Simulation summary

Hf₂ZrPt₃Al₃ in Amm2, #38; rev-vdW-DF2 (remark: doubtful: it includes the strain energy of another functional's geometry); ΔE_mix vs. P6̄2m HfPtAl and P6̄2m ZrPtAl: -0.272 meV per atom